DFT results

Within HSE06 + Boltzmann transport with a constant mean free path, BaTaSe3 (P6_3/mmc) (r²SCAN geometry) (remark: not checked against measurements; without dispersion, so weakly bound layers or chains may lie too far apart) is found to have a transverse orbital magnetoresistance ratio averaged over three axes for field times mean free path of 100 T nm of 0.55 %, a transverse orbital magnetoresistance ratio averaged over three axes for field times mean free path of 1000 T nm of 29 %, an orbital LMR at B × MFP = 100 T nm (mean of three axes) of 0.085 % and an orbital LMR at B × MFP = 1000 T nm (mean of three axes) of 4.1 %.
Within PBEsol + Boltzmann transport with a constant mean free path, YAuAl (Pnma) (r2SCAN structure, axes b < a < c) (remark: not checked against measurements) is found to have a transverse orbital magnetoresistance ratio averaged over three axes for field times mean free path of 100 T nm of 2.4 %, a transverse orbital magnetoresistance ratio averaged over three axes for field times mean free path of 1000 T nm of 52 %, an orbital LMR at B × MFP = 100 T nm (mean of three axes) of 1.3 % and an orbital LMR at B × MFP = 1000 T nm (mean of three axes) of 24 %.
Within HSE06 + Boltzmann transport with a constant mean free path, 4H-silver (P6_3/mmc) (r²SCAN geometry) (remark: not checked against measurements) is found to have a transverse orbital magnetoresistance ratio averaged over three axes for field times mean free path of 100 T nm of 0.51 %, a transverse orbital magnetoresistance ratio averaged over three axes for field times mean free path of 1000 T nm of 9.3 %, an orbital LMR at B × MFP = 100 T nm (mean of three axes) of 0.051 % and an orbital LMR at B × MFP = 1000 T nm (mean of three axes) of 1.3 %.
HfGa2 (I41/amd) (r2SCAN structure) was studied in HSE06 + Boltzmann transport with a constant mean free path (remark: not checked against measurements), where its transverse orbital magnetoresistance ratio averaged over three axes for field times mean free path of 100 T nm equals 2.9 %, its transverse orbital magnetoresistance ratio averaged over three axes for field times mean free path of 1000 T nm equals 55 %, its orbital LMR at B × MFP = 100 T nm (mean of three axes) equals 1.4 % and its orbital LMR at B × MFP = 1000 T nm (mean of three axes) equals 26 %.